Calculated properties

formula; symmetry; theory; B0 [GPa]
Nd2NCl3; Pbcn; r2SCAN; 56
Ba9As4S15; R3m; r2SCAN+rVV10; 36
ZnCuZr6; Pm-3; r2SCAN; 102
Ga2Ir2Co2MnHf; P-4m2; r2SCAN; 199
RuBa2O2Se2; C2/m; r2SCAN; 55
Ga8Fe2La; Pbam; r2SCAN; 88
CoMoP; P-62m; r2SCAN; 268
SnPdSr2; Amm2; r2SCAN; 35
ZnNi2Ta; Fm-3m; r2SCAN; 209
Ni6CrSb; P4/mmm; r2SCAN; 194
Remeika phase Sn13Rh4Sr3; -; r2SCAN; 76
NbZrSc2O; P4/mmm; r2SCAN; 125
Zn3Cu2Ti3; Immm; r2SCAN; 125
Ba3SiO5; P-43m; r2SCAN; 81
AlIr2Co2Mn2Si; P-4m2; r2SCAN; 223
FeScAs2O8; I-4m2; r2SCAN+U; 166